compound; case; theory; remark; O 1s binding energy shift in the initial-state approximation, relative to the O mean in the pristine film [eV]; initial-state contribution to the O 1s binding energy shift, referenced to the same atom with no defect present [eV]
InGaZnO4 (amorphous); "O atom (neighbours Ga at 1.86 Å (which has 4 O), Zn at 1.91 Å (4 O), Zn at 2.10 Å (5 O), Ga at 2.29 Å (5 O); 2.37 Å from the defect) at an O vacancy (charge +2; the missing O was bonded to 2 In, 1 Ga and 1 Zn; nearest metals Ga at 2.2 Å, Zn at 2.4 Å, In at 2.4 Å, In at 3.0 Å and Zn at 3.4 Å)"; DFT (r2SCAN); "not checked against measurements; a learned potential made the glass; without the cell's charged background, about 0.2 eV higher per unit of positive charge; with the core hole its sign may differ"; 0.30; 0.56